First-principles data

formula & symmetry & functional & remark & result \\
\hline
CoAl2 & P-3m1 & PET-OMat-S (machine-learned potential) & - & G_H 51.42 GPa; E_VRH 134.4 GPa; elastic tensor component C11 180.1 GPa; elastic tensor component C12 102.7 GPa; elastic tensor component C13 52.00 GPa; elastic tensor component C33 272.5 GPa \\
Ta2NbC3 & Immm & PET-OMat-S (machine-learned potential) & - & G_H 173.8 GPa; E_VRH 438.6 GPa \\
Cs2AgInCl6 double perovskite & - & PET-OMAD-S (machine-learned potential) & - & G_H 12.15 GPa; E_VRH 32.34 GPa; elastic tensor component C11 50.03 GPa; elastic tensor component C12 22.70 GPa; elastic tensor component C44 11.24 GPa; Hill-averaged Poisson ratio 0.331 \\
ordered AlP0.5Sb0.5 & Cm & GGA-PBE & - & G_H 36.38 GPa; E_VRH 91.58 GPa \\
ordered Sn0.5Ge0.5O & P4mm & r2SCAN+rVV10 & - & G_H 29.12 GPa; E_VRH 73.68 GPa; ΔE_mix vs. P4/nmm SnO and P4/nmm GeO 18.59 meV per atom; Hill-averaged Poisson ratio 0.265 \\
Sc2GaN3 & Immm & GGA-PBEsol & - & G_H 128.4 GPa; E_VRH 320.7 GPa; Hill-averaged Poisson ratio 0.249; polycrystalline P-wave velocity 8.554 km/s; transverse sound velocity v_t of the polycrystalline aggregate 4.946 km/s; Debye temperature from elastic wave velocities 743.3 K \\
CrMoN2 & P3m1 & SevenNet-0 (machine-learned potential) & - & G_H 65.86 GPa; E_VRH 184.6 GPa; elastic tensor component C11 389.7 GPa; elastic tensor component C12 237.3 GPa; elastic tensor component C13 235.0 GPa; elastic tensor component C33 686.0 GPa \\
ordered Cd0.5Zn0.5Se0.375Te0.625 & Pm & MACE-MPA-0 (machine-learned potential) & - & G_H 16.82 GPa; E_VRH 44.57 GPa; Hill-averaged Poisson ratio 0.325 \\
VSn3O8 & Immm & SevenNet-0 (machine-learned potential) & - & G_H 71.61 GPa; E_VRH 188.6 GPa; Hill-averaged Poisson ratio 0.317; polycrystalline P-wave velocity 6.583 km/s; transverse sound velocity v_t of the polycrystalline aggregate 3.407 km/s; Debye temperature from elastic wave velocities 495.9 K \\
AlIn5WO12 & P1 & MACE-MPA-0 (machine-learned potential) & - & G_H 60.38 GPa; E_VRH 160.5 GPa; highest Γ-point phonon frequency of the simulation cell 813.9 cm-1; ΔE_mix vs. R-3 In6WO12 and R-3 Al6WO12 20.99 meV per atom; Hill-averaged Poisson ratio 0.329; polycrystalline P-wave velocity 5.848 km/s \\
B4N3P & P3m1 & PET-MAD-S 1.6 (machine-learned potential) & - & G_H 242.5 GPa; E_VRH 564.5 GPa; elastic tensor component C11 540.7 GPa; elastic tensor component C12 118.1 GPa; elastic tensor component C13 94.69 GPa; elastic tensor component C33 869.7 GPa \\
GaAlGeO5 & Pc & MACE-MPA-0 (machine-learned potential) & - & G_H 63.88 GPa; E_VRH 161.9 GPa \\
LiZrSiP & P4/nmm & PET-OMat-S (machine-learned potential) & - & G_H 78.36 GPa; E_VRH 183.9 GPa; elastic tensor component C11 229.8 GPa; elastic tensor component C12 48.48 GPa; elastic tensor component C13 48.74 GPa; elastic tensor component C33 125.3 GPa \\
CoPt2NiSi2 & R3m & MACE-MPA-0 (machine-learned potential) & - & G_H 53.46 GPa; E_VRH 145.9 GPa; elastic tensor component C11 289.6 GPa; elastic tensor component C12 159.9 GPa; elastic tensor component C13 154.1 GPa; elastic tensor component C33 178.1 GPa \\
Y2ScIn3N6 & C2 & GGA-PBEsol & - & G_H 99.20 GPa; E_VRH 250.7 GPa; Hill-averaged Poisson ratio 0.264 \\
ordered Ga0.4Al0.6As0.8Sb0.2 & R3m & GGA-PBE & - & G_H 35.35 GPa; E_VRH 88.52 GPa; elastic tensor component C11 112.3 GPa; elastic tensor component C12 39.48 GPa; elastic tensor component C13 27.63 GPa; elastic tensor component C33 121.7 GPa \\
RuNiSi2 & P2_1 & MACE-MPA-0+D3(BJ) (machine-learned potential) & - & G_H 96.38 GPa; E_VRH 255.1 GPa; Hill-averaged Poisson ratio 0.323; polycrystalline P-wave velocity 6.959 km/s; transverse sound velocity v_t of the polycrystalline aggregate 3.557 km/s; Debye temperature from elastic wave velocities 521.6 K \\
BiSbSe3 & R3m & PBE+D3(BJ) & - & G_H 28.02 GPa; E_VRH 69.90 GPa; elastic tensor component C11 95.60 GPa; elastic tensor component C12 25.47 GPa; elastic tensor component C13 31.67 GPa; elastic tensor component C33 56.30 GPa \\
ordered HgTe0.5Se0.5 & P-4m2 & PET-OMAD-S (machine-learned potential) & - & G_H 12.22 GPa; E_VRH 33.63 GPa; ΔE_mix vs. F-43m HgTe and F-43m HgSe 9.088 meV per atom; Hill-averaged Poisson ratio 0.375; polycrystalline P-wave velocity 2.775 km/s; transverse sound velocity v_t of the polycrystalline aggregate 1.240 km/s \\
ordered BiSbSe1.5Te1.25S0.25 & Pm & PET-MAD-S 1.6+D3(BJ) (machine-learned potential) & - & G_H 18.64 GPa; E_VRH 46.88 GPa; highest Γ-point phonon frequency of the simulation cell 221.5 cm-1; ΔE_mix vs. R3m Bi2Sb2Se3Te3 and R3m Bi2Sb2Se3S3 -4.671 meV per atom; Hill-averaged Poisson ratio 0.258 \\
Ti3TaNi2Al6 & P2/m & SevenNet-0 (machine-learned potential) & - & G_H 30.74 GPa; E_VRH 86.23 GPa \\
CsRbMnHgF6 & F-43m & PET-OMat-S (machine-learned potential) & doubtful: the cell is unstable against strain in DFT & G_H 19.89 GPa; E_VRH 53.19 GPa; Hill-averaged Poisson ratio 0.337; polycrystalline P-wave velocity 3.881 km/s; transverse sound velocity v_t of the polycrystalline aggregate 1.924 km/s; Debye temperature from elastic wave velocities 244.5 K \\
MoCrC2 & P-3m1 & SevenNet-0 (machine-learned potential) & - & G_H 90.65 GPa; E_VRH 243.4 GPa; elastic tensor component C11 310.7 GPa; elastic tensor component C12 193.3 GPa; elastic tensor component C13 202.8 GPa; elastic tensor component C33 598.2 GPa \\
HfZrNbGeO8 & P222 & MACE-MPA-0 (machine-learned potential) & - & G_H 85.63 GPa; E_VRH 227.1 GPa; highest Γ-point phonon frequency of the simulation cell 682.1 cm-1; ΔE_mix vs. P422 HfZrNb2O8 and P422 HfZrGe2O8 -73.47 meV per atom; Hill-averaged Poisson ratio 0.326; polycrystalline P-wave velocity 6.794 km/s \\